First-principles data

compound; space group; functional; E_form [eV per atom]
Na₃Ti₂O₁₀P₂F; Fmm2, #42; r²SCAN; -2.82
Fe₅V₅Si₆; Amm2, #38; r²SCAN; -0.41
Ga₃ZnCa₆; P2₁/m, #11; r²SCAN; -0.34
RuCaSb₂; P4/nmm, #129; r²SCAN; -0.59
Al₅AgSe₈; P4̄2m, #111; r²SCAN+rVV10; -0.90
Ba3CuTi2O8; C2/m; r²SCAN+U; -2.92
BaAg2ThBr8; P-1; r²SCAN+rVV10; -1.52
Ag₄MgCa₂Ba; R3̄m, #166; r²SCAN; -0.21
RbSbF5; P1; r²SCAN; -2.74
Pd₂SrSbAs; P4/nmm, #129; r²SCAN; -0.85
Al₂Ag; P4/nmm, #129; r²SCAN; -0.02
Hf₆C₃ON₂; C2/m, #12; r²SCAN; -1.68